Simulation summary

[DFT (PBEsol)] hexagonal V3Mn3Sn2 [No. 187]: volume = 14 Å³ per atom
[PET-OMat-S (machine-learned potential)] rhombohedral SnGe3 [No. 160]: volume = 27 Å³ per atom
[r2SCAN+rVV10] orthorhombic BaThBr6 [No. 51], neutral interstitial Cu atom (Cu_i), supercell size: 32 atoms: calculated widest gap near the Fermi level = 1.944 eV, calculated gap between filled and empty levels = 0.000 eV
[PW91] SnSSe [C2], Sb substituting for Se (site 2 of 2), 1 in 8 (remark: doubtful: it includes the strain energy of another functional's geometry): substitution energy = 1.6 eV